Calculated properties

## Cs2NaFeH6(11-20) surface (P-3m1), 12.3-Å-thick slab
HSE06 results
ionization energy: 3.61 eV

## MgCdZnSe3 (P3m1), selenium-site iodine (ISe) (next to 1 Cd and 3 Mg), 1 of 12 replaced
r²SCAN results
substitution energy: 1.97 eV